Simulation summary

α-cristobalite SiO2(101) with 4.9 single silanols per nm², N atom (in C8H21N2Sn; bonded to 2 C and Sn; accepting an H bond from O; one of 2 alike) of the adsorbed product of the step O-H* + Sn(tBu)(NMe2)3 → O-Sn(tBu)(NMe2)2* + HNMe2, coverage 0.61 per nm² / PBEsol ΔSCF on r2SCAN+rVV10 geometries (remark: its lab check passed, but had no case like this; the product may have lower forms) / N 1s binding energy (referenced to the vacuum level of the adsorbate-free surface, calibrated to one measured line): 404.30 eV
β-Si3N4(0001) with 6.0 NH2 and 6.0 NH per nm², surface N atom (bonded to 2 Si, and to Ni of the adsorbate; 1.5 Å below the adsorbate-free surface's top heavy atom) beside the adsorbed product of the step N-H* + NiCp2 → N-Ni(C5H5)* + CpH, coverage 0.67 per nm² / HSE06 ΔSCF on r2SCAN+rVV10 geometries (remark: its lab check passed, but had no case like this; the product may have lower forms) / N 1s binding energy (referenced to the vacuum level of the adsorbate-free surface, calibrated to one measured line): 399.52 eV / N 1s relative binding energy (substrate line set to zero): -0.92 eV
bare TiN(100), surface N atom (bonded to 5 Ti, and to Si of the adsorbate; 0.1 Å above the adsorbate-free surface's top heavy atom) beside intact adsorbed SiF2, coverage 0.86 per nm² / r2SCAN ΔSCF on r2SCAN+rVV10 geometries (remark: its lab check passed, but had no case like this) / N 1s core-level binding energy relative to EF (calibrated against one experimental peak): 397.29 eV / N 1s relative binding energy (substrate line set to zero): 0.07 eV / initial-state term of ΔEB(N 1s) relative to the substrate line: -0.15 eV / screening component of the substrate-referenced nitrogen 1s binding-energy shift: 0.22 eV
non-crystalline HfO2 carrying 6.7 OH per nm² of surface, N atom (in C4H13HfN2O; bonded to 2 C and Hf) of the adsorbed product of the step O-Hf(NMe2)3* + H2O → O-Hf(NMe2)2(OH)* + HNMe2 (earlier: Hf(NMe2)4 binds at O-H and loses NMe2 as HNMe2), at a coverage of 0.84/nm² / HSE06 ΔSCF on r2SCAN+rVV10 geometries (remark: its lab check passed, but had no case like this; one small patch, and a learned potential made the glass; the product may have lower forms) / N 1s binding energy (referenced to the vacuum level of the adsorbate-free surface, calibrated to one measured line): 402.45 eV
pristine p(2×2)-reconstructed Ge(100) with buckled dimers, N atom (bonded to 2 C and Sn, and to Ge of the surface; one of 2 alike) of intact adsorbed Sn(NMe2)4, at a coverage of 0.78/nm² / HSE06 ΔSCF on r2SCAN+rVV10 geometries (remark: its lab check passed, but had no case like this; at best metastable, as a reacted form is lower; less sure, as electrons probably drifted into a level that the hole pulls down) / N 1s binding energy (referenced to the vacuum level of the adsorbate-free surface, calibrated to one measured line): 404.09 eV